Simulation summary

| Crystal | System | Theory | Vertical ionisation energy (VIE) [eV] |
|---|---|---|---|
| gaseous TiBr | name: titanium monobromide | r2SCAN-D4//ωB97X-D3(BJ) | 7.20 |